Au3 Li1 [P4/mmm] | BEEF-vdW | DOS near EF (about ±0.2 eV): 0.258 states/eV per atom
Hf5 Si1 [R32], using the Ti5Si cell parameters | hybrid DFT (HSE06) | lowest ω_opt(Γ) (< 0 if imaginary): 91.36 cm^-1
Cd2Hg2ZnSTe4 [Cm] | Stillinger-Weber (force field) | vt (polycrystal): 1.661 km s⁻¹ | θD from the mean sound velocity: 177.3 K
TiMo2 [Fmmm] | PET-OMAD-S (machine-learned potential) | volume: 15.4 Å³ per atom
Ba1 Cu1 Ga1 [P-6m2] | DFT (r2SCAN) | DOS near EF (about ±0.2 eV): 1.002 states/eV per atom | mean magnitude of the group velocity on the Fermi surface: 3.501 10⁵ m/s | direction-averaged Drude plasma frequency: 4.183 eV | ħω_p,ab: 4.292 eV | c-axis Drude plasma frequency: 3.957 eV | ρ × λ (directional average): 13.40 10⁻¹⁶ Ω m²
Cs4 Cu1 K1 O2 Te1 [P4/mmm], using the Cs4KCuO2Se cell parameters | r2SCANh | computed bandgap: 1.80 eV
Hf1 Pt1 Ru1 Sc1 [F-43m] | DFT (LDA) | formation energy from the elements: -0.89 eV per atom
ordered Bi2S0.5Se2.5 [C2/m] | DFT (r2SCAN) | computed bandgap: 0.37 eV